ZnSe:I (F-43m, [I] = 1.4×10²¹ cm⁻³, 6.25% of the Se sublattice), periodic array of neutral dopants, at the undoped r2SCAN lattice, no spin-orbit coupling
functional: HSE06 on r2SCAN geometries
remark: this method missed its lab check; the sampled k-points may miss some valleys
Fermi level above the valence band edge: 3.764 eV
rise of the absorption edge: 1.535 eV
optical effective mass of the electrons: 0.387 m_e
unscreened plasma energy: 2.21 eV